DFT results

rhombohedral ordered Mg₀.₅Hg₀.₅Se₀.₅Te₀.₅ (R3m) | BEEF-vdW | formation energy from the elements: -0.57 eV/atom
hexagonal InKSi (P-6m2) | DFT-r2SCAN | formation energy from the elements: -0.11 eV/atom
Zn2GeO4 (Cmmm) | DFT-r2SCAN | formation energy from the elements: -1.64 eV/atom
orthorhombic Au₆Mg₃CaLi₂ (Cmmm) | optB88-vdW (remark: doubtful: it includes the strain energy of another functional's geometry) | formation energy from the elements: -0.66 eV/atom
Ga3AsSb2 (Pmm2) | DFT-r2SCAN | formation energy from the elements: -0.28 eV/atom
NbCo2B4 (Immm) | PET-OMat-S (machine-learned potential) | formation energy from the elements: -0.50 eV/atom
orthorhombic ordered Sr₀.₂₅Ca₀.₇₅S (Cmmm) | PET-MAD-S 1.6 (machine-learned potential) | formation energy from the elements: -2.48 eV/atom
Ca4Pt2FeNiN2 (I4/mmm) | DFT-PBEsol | formation energy from the elements: -0.70 eV/atom
tetragonal TlCs₃Cl₄ (I4/mmm) | DFT-r2SCAN | formation energy from the elements: -1.97 eV/atom
tetragonal InCd₂LiS₄ (I-42m) | SevenNet-0 (machine-learned potential) | formation energy from the elements: -0.80 eV/atom
tetragonal CuNa₂CsO₂ (I4/mmm) | DFT-PBEsol | formation energy from the elements: -1.11 eV/atom
cubic InAuZr (F-43m) | optB88-vdW (remark: doubtful: it includes the strain energy of another functional's geometry) | formation energy from the elements: -0.49 eV/atom
orthorhombic ordered Sn₀.₂₅Ge₀.₇₅ (Pmn2₁) | vdW-DF3-opt2 | formation energy from the elements: 0.05 eV/atom
orthorhombic Ga₄Pt₂AlSr (Amm2) | TPSS (remark: doubtful: it includes the strain energy of another functional's geometry) | formation energy from the elements: -0.51 eV/atom
hexagonal Ni₅Nb (P-62m) | OFR2 | formation energy from the elements: -0.18 eV/atom
trigonal ZrHf₅O₃ (P31m) | DFT-PBEsol | formation energy from the elements: -1.79 eV/atom
Ba2SrCaTe4 (Cmmm) | PBEsol+D3(BJ)-ATM | formation energy from the elements: -1.71 eV/atom
hexagonal NiTaP (P-6m2) | PET-OMat-S (machine-learned potential) | formation energy from the elements: -0.67 eV/atom
orthorhombic iron orthoniobate (Cmmm) | mBEEF (remark: not the ground state) | formation energy from the elements: -2.34 eV/atom
cubic Tl₄AsBi₃ (P-43m) | DFT-r2SCAN | formation energy from the elements: 0.16 eV/atom
cubic Cu₃Zn (Fm-3m) | rSCAN (remark: doubtful: it includes the strain energy of another functional's geometry) | formation energy from the elements: -0.05 eV/atom; vs experiment: Cu3Zn (phase not stated): formation enthalpy = -30.1 kJ/mol (298 K)
orthorhombic NiLa₂Sb (Amm2) | DFT-HSE06 | formation energy from the elements: -0.79 eV/atom
La6Cu2SiGeSe14 (P3) | vdW-DF3-opt1 | formation energy from the elements: -1.46 eV/atom
CaAl2Se4 (I-42m) | PET-OMAD-S (machine-learned potential) | formation energy from the elements: -1.07 eV/atom